WC gives GaAl$_4$P$_4$As (R3m, No. 160) a formation energy of -0.53 eV/atom.